Ba2LaIrO6 (space group Fm-3m) was studied in DFT (r2SCAN), where its bulk modulus equals 138 GPa.

Within DFT (r2SCAN), BaLa2In2S7 (space group #55) is found to have a bulk modulus of 57 GPa.

Within DFT (r2SCAN), Cu2ZnGeTeS3 (space group #8) is found to have a bulk modulus of 73 GPa.

Within r2SCAN+U, Sr2Co3O8 (space group #2) is found to have a bulk modulus of 134 GPa.